First-principles data

Within r2SCAN+rVV10, Si-doped t-ZrO2 (P42/nmc, 6.25% Si on cation sites) (+3% biaxial strain relative to the polar phase's (111) plane, lowest-energy orientation for this phase, one Zr30Si2O64 SQS cell) (remark: not checked against measurements; the tetragonal cell is distorted, and is tetragonal only on average) is found to have a shortest axis of the pseudocubic unit cell of 5.094 Å, a median of the three pseudocubic lattice parameters of 5.170 Å and a largest pseudocubic lattice parameter of 5.251 Å.
Within r2SCAN meta-GGA, Sr-doped monoclinic HfO2 (P21/c) with Sr on 3.12% of cation sites and charge-compensating vacancies on 1.56% of O sites (-2% biaxial strain relative to the polar phase's (001) plane, lowest-energy orientation for this phase, one Hf31SrO63 SQS cell) (remark: not checked against measurements) is found to have a shortest axis of the pseudocubic unit cell of 4.935 Å, a median of the three pseudocubic lattice parameters of 5.154 Å and a largest pseudocubic lattice parameter of 5.372 Å.
Mg-doped monoclinic ZrO2 (P21/c) with Mg on 9.38% of cation sites and charge-compensating vacancies on 4.69% of O sites (relaxed lattice parameters and positions (zero stress), one Zr29Mg3O61 SQS, no configurational averaging) was studied in r2SCAN meta-GGA (remark: not checked against measurements), where its shortest axis of the pseudocubic unit cell equals 5.162 Å, its median of the three pseudocubic lattice parameters equals 5.188 Å and its largest pseudocubic lattice parameter equals 5.316 Å.
orthorhombic antipolar HfO2 (space group No. 61, Pbca) containing dysprosium on 12.5% of its cation sites and charge-balancing oxygen vacancies on 3.12% of its O sites (relaxed lattice parameters and positions (zero stress), one Hf28Dy4O62 SQS, no configurational averaging) was studied in DFT-LDA (remark: not checked against measurements), where its shortest axis of the pseudocubic unit cell equals 5.000 Å, its median of the three pseudocubic lattice parameters equals 5.063 Å and its largest pseudocubic lattice parameter equals 5.197 Å.
tetragonal (P42/nmc) HfO2 with Ba on 6.25% of the cation sites and Mo on 6.25% of the cation sites (stress-free, one quasi-random Hf28Ba2Mo2O64 cell) was studied in DFT (PBEsol) (remark: not checked against measurements; the tetragonal cell is distorted, and is tetragonal only on average), where its shortest axis of the pseudocubic unit cell equals 5.113 Å, its median of the three pseudocubic lattice parameters equals 5.139 Å and its largest pseudocubic lattice parameter equals 5.201 Å.
tetragonal P42/nmc HfO2 co-doped with Sc on 12.5% of cation sites and F on 6.25% of anion sites (relaxed lattice parameters and positions (zero stress), one Hf28Sc4O60F4 SQS, no configurational averaging) was studied in r2SCAN+rVV10 (remark: not checked against measurements; the tetragonal cell is distorted, and is tetragonal only on average), where its shortest axis of the pseudocubic unit cell equals 5.048 Å, its median of the three pseudocubic lattice parameters equals 5.077 Å and its largest pseudocubic lattice parameter equals 5.176 Å.
Ba-doped monoclinic Hf0.5Zr0.5O2 (P21/c) with Ba on 3.12% of cation sites and charge-compensating vacancies on 1.56% of O sites (-3% biaxial strain relative to the polar phase's (001) plane, lowest-energy orientation for this phase, one Zr16Hf15BaO63 SQS cell) was studied in DFT (PBEsol) (remark: not checked against measurements), where its shortest axis of the pseudocubic unit cell equals 4.886 Å, its median of the three pseudocubic lattice parameters equals 5.104 Å and its largest pseudocubic lattice parameter equals 5.409 Å.
Within r2SCAN+rVV10, Si-doped t-HfO2 (P42/nmc, 6.25% Si on cation sites) (-1% biaxial strain relative to the polar phase's (111) plane, lowest-energy orientation for this phase, one Hf30Si2O64 SQS cell) (remark: not checked against measurements; the tetragonal cell is distorted, and is tetragonal only on average) is found to have a shortest axis of the pseudocubic unit cell of 5.037 Å, a median of the three pseudocubic lattice parameters of 5.071 Å and a largest pseudocubic lattice parameter of 5.201 Å.
tetragonal (P42/nmc) ZrO2 with Ba on 3.12% of the cation sites and compensating vacancies on 1.56% of the O sites (clamped to the polar phase's (111) plane at -3% biaxial strain, in its own lowest orientation, one quasi-random Zr31BaO63 cell) was studied in r2SCAN meta-GGA (remark: not checked against measurements; the tetragonal cell is distorted, and is tetragonal only on average), where its shortest axis of the pseudocubic unit cell equals 5.148 Å, its median of the three pseudocubic lattice parameters equals 5.153 Å and its largest pseudocubic lattice parameter equals 5.313 Å.
orthorhombic antipolar HfO2 (space group No. 61, Pbca) containing manganese on 3.12% of its cation sites and charge-balancing oxygen vacancies on 1.56% of its O sites (relaxed lattice parameters and positions (zero stress), one Hf31MnO63 SQS, no configurational averaging) was studied in r2SCAN meta-GGA (remark: not checked against measurements), where its shortest axis of the pseudocubic unit cell equals 5.004 Å, its median of the three pseudocubic lattice parameters equals 5.076 Å and its largest pseudocubic lattice parameter equals 5.227 Å.
Pbca HfO2 doped with 6.25% Y on the cation sublattice, with 1.56% charge-compensating plus 1.56% uncompensated vacancies on the O sublattice (relaxed lattice parameters and positions (zero stress), one Hf30Y2O62 SQS, no configurational averaging) was studied in DFT (PBEsol) (remark: not checked against measurements), where its shortest axis of the pseudocubic unit cell equals 5.020 Å, its median of the three pseudocubic lattice parameters equals 5.057 Å and its largest pseudocubic lattice parameter equals 5.231 Å.
Sc-doped tetragonal (P42/nmc) ZrO2 with Sc on 6.25% of cation sites and compensating vacancies on 1.56% of O sites (-2% biaxial strain relative to the polar phase's (111) plane, lowest-energy orientation for this phase, one Zr30Sc2O63 SQS cell) was studied in DFT (PBEsol) (remark: not checked against measurements), where its shortest axis of the pseudocubic unit cell equals 5.057 Å, its median of the three pseudocubic lattice parameters equals 5.062 Å and its largest pseudocubic lattice parameter equals 5.164 Å.
Within r2SCAN+rVV10, tetragonal (P42/nmc) ZrO2 with La on 3.12% of the cation sites and Nb on 3.12% of the cation sites (stress-free, one quasi-random Zr30LaNbO64 cell) (remark: not checked against measurements) is found to have a shortest axis of the pseudocubic unit cell of 5.095 Å, a median of the three pseudocubic lattice parameters of 5.102 Å and a largest pseudocubic lattice parameter of 5.223 Å.
Within r2SCAN meta-GGA, P21/c HfO2 co-doped with 3.12% Y and 3.12% Sc on the cation sublattice, charge-compensated by vacancies on 1.56% of O sites (relaxed lattice parameters and positions (zero stress), one Hf30YScO63 SQS, no configurational averaging) (remark: not checked against measurements) is found to have a shortest axis of the pseudocubic unit cell of 5.130 Å, a median of the three pseudocubic lattice parameters of 5.188 Å and a largest pseudocubic lattice parameter of 5.297 Å.
orthorhombic antipolar Hf0.5Zr0.5O2 (space group No. 61, Pbca) containing scandium on 6.25% of its cation sites and charge-balancing oxygen vacancies on 1.56% of its O sites (-3% biaxial strain relative to the polar phase's (001) plane, lowest-energy orientation for this phase, one Hf15Zr15Sc2O63 SQS cell) was studied in r2SCAN meta-GGA (remark: not checked against measurements), where its shortest axis of the pseudocubic unit cell equals 4.899 Å, its median of the three pseudocubic lattice parameters equals 5.099 Å and its largest pseudocubic lattice parameter equals 5.292 Å.
Within HSE06 hybrid DFT, Te-doped t-HfO2 (P42/nmc, 12.5% Te on cation sites) (relaxed lattice parameters and positions (zero stress), one Hf28Te4O64 SQS, no configurational averaging) (remark: not checked against measurements; the tetragonal cell is distorted, and is tetragonal only on average) is found to have a shortest axis of the pseudocubic unit cell of 5.108 Å, a median of the three pseudocubic lattice parameters of 5.166 Å and a largest pseudocubic lattice parameter of 5.298 Å.
Within DFT (PBEsol), antipolar o-Hf0.5Zr0.5O2 (Pbca) with Si substituted at 6.25% of the cation sites (0% biaxial strain relative to the polar phase's (111) plane, lowest-energy orientation for this phase, one Hf15Zr15Si2O64 SQS cell) (remark: not checked against measurements) is found to have a shortest axis of the pseudocubic unit cell of 5.008 Å, a median of the three pseudocubic lattice parameters of 5.048 Å and a largest pseudocubic lattice parameter of 5.217 Å.
Within DFT-LDA, (In, Ta):Hf0.5Zr0.5O2, antipolar orthorhombic Pbca, In/(all cations) = 6.25%, Ta/(all cations) = 6.25% (relaxed lattice parameters and positions (zero stress), one Hf14Zr14In2Ta2O64 SQS, no configurational averaging) (remark: not checked against measurements) is found to have a shortest axis of the pseudocubic unit cell of 4.964 Å, a median of the three pseudocubic lattice parameters of 5.016 Å and a largest pseudocubic lattice parameter of 5.189 Å.
Within HSE06 hybrid DFT, lanthanum and tungsten co-doped tetragonal-phase HfO2 (P42/nmc), at 12.5% and 6.25% of cation sites, respectively (relaxed lattice parameters and positions (zero stress), one Hf26La4W2O64 SQS, no configurational averaging) (remark: not checked against measurements; the tetragonal cell is distorted, and is tetragonal only on average) is found to have a shortest axis of the pseudocubic unit cell of 5.135 Å, a median of the three pseudocubic lattice parameters of 5.146 Å and a largest pseudocubic lattice parameter of 5.342 Å.
Ce-substituted tetragonal HfO2 (P42/nmc) with a dopant cation fraction of 12.5% and dopant clustering on neighboring sites (Hf28Ce4O64 supercell, zero stress) was studied in r2SCAN meta-GGA (remark: the tetragonal cell is distorted, and is tetragonal only on average), where its shortest axis of the pseudocubic unit cell equals 5.111 Å, its median of the three pseudocubic lattice parameters equals 5.142 Å and its largest pseudocubic lattice parameter equals 5.259 Å.
polar o-HfO2 with 6.25% of the cations replaced by Al and 1.56% of the O sites left vacant as compensation (-1% biaxial strain relative to the polar phase's (111) plane, lowest-energy orientation for this phase, one Hf30Al2O63 SQS cell) was studied in r2SCAN meta-GGA (remark: not checked against measurements), where its shortest axis of the pseudocubic unit cell equals 4.999 Å, its median of the three pseudocubic lattice parameters equals 5.023 Å and its largest pseudocubic lattice parameter equals 5.224 Å.
Within r2SCAN+rVV10, Gd-doped tetragonal (P42/nmc) HfO2 with Gd on 6.25% of cation sites and compensating vacancies on 1.56% of O sites (-1% biaxial strain relative to the polar phase's (111) plane, lowest-energy orientation for this phase, one Hf30Gd2O63 SQS cell) (remark: not checked against measurements; the tetragonal cell is distorted, and is tetragonal only on average) is found to have a shortest axis of the pseudocubic unit cell of 5.079 Å, a median of the three pseudocubic lattice parameters of 5.105 Å and a largest pseudocubic lattice parameter of 5.154 Å.
Within HSE06 hybrid DFT, P21/c Hf0.5Zr0.5O2 co-doped with 3.12% Gd and 3.12% Sc on the cation sublattice, charge-compensated by vacancies on 1.56% of O sites (relaxed lattice parameters and positions (zero stress), one Hf15Zr15GdScO63 SQS, no configurational averaging) (remark: not checked against measurements) is found to have a shortest axis of the pseudocubic unit cell of 5.155 Å, a median of the three pseudocubic lattice parameters of 5.199 Å and a largest pseudocubic lattice parameter of 5.313 Å.
Within DFT (PBEsol), tetragonal (P42/nmc) Hf0.5Zr0.5O2 with La on 6.25% of the cation sites and P on 6.25% of the cation sites (stress-free, one quasi-random Hf14Zr14La2P2O64 cell) (remark: not checked against measurements; the tetragonal cell is distorted, and is tetragonal only on average) is found to have a shortest axis of the pseudocubic unit cell of 5.095 Å, a median of the three pseudocubic lattice parameters of 5.121 Å and a largest pseudocubic lattice parameter of 5.199 Å.